Crystal  Space group  Case  Functional  Remark  Result
orthorhombic MgCu$_2$O$_3$ (001) surface  Pmmn, #59  -  RPBE  relaxed again to a volume 12% larger than its try's  RPBE E$_{ad}$(OH) 0.59 eV
B1 ScP (100) surface  -  -  r²SCAN  -  work function 4.4 eV
kesterite SnZnAg$_2$Te$_4$  -  -  the study of doping limits (r2SCAN, against HSE06's band edges)  -  E$_F$ − E$_V$ at the p-type doping limit -0.10 eV; n-type pinning energy below the CBM 0.15 eV
BaAl2Si2  P-3m1  (10-11) surface  r²SCAN  -  work function 3.3 eV
trigonal NbMn$_2$S$_6$  P-31m, #162  -  r2SCAN+rVV10  -  atomic volume 19 Å3/atom
tetragonal SnZrY  I4/mmm, #139  -  r²SCAN  -  net magnetization 0.5 μB per atom
rhombohedral Mg$_7$Ba$_2$  R-3m, #166  -  r²SCAN  -  modulus of elasticity in shear 15 GPa; Young's modulus of elasticity 38 GPa
orthorhombic CuGeAsTe (012) surface  I2$_1$2$_1$2$_1$, #24  -  r2SCAN+rVV10  -  surface energy per unit area 0.7 J/m^2
orthorhombic Hf$_4$DyO$_2$N$_4$  Cmcm, #63  -  r²SCAN  -  atomic volume 12 Å3/atom
wurtzite-stannite CdCu$_2$GeS$_4$  Pmn2$_1$, #31  -  HSE  -  energy cost of the most favourable interchange of two atoms of different species 0.37 eV
cubic AlGa$_7$P$_8$  F-43m, #216  -  G₀W₀@r2SCAN  -  calculated G₀W₀ gap 2.40 eV
ThPt4Ga6  P-6m2  -  r²SCAN  -  bulk modulus 154 GPa
Sr3Zn2Bi4  C2/m  -  r2SCAN+rVV10  -  bulk modulus 37 GPa
rhombohedral Ti$_2$ZrN$_2$ (01-15) surface  R-3m, #166  -  r²SCAN  -  work function 3.2 eV
monoclinic Mo$_2$Zn$_3$O$_9$  P2$_1$/m, #11  -  r²SCAN  -  depth of the in-gap state of the self-trapped hole 0.92 eV; hole self-trapping energy 0.36 eV; depth of the self-trapped hole level on O 0.00 eV
orthorhombic Bi$_2$Zr  Pnnm, #58  -  r²SCAN  -  modulus of elasticity in shear 42 GPa; Young's modulus of elasticity 106 GPa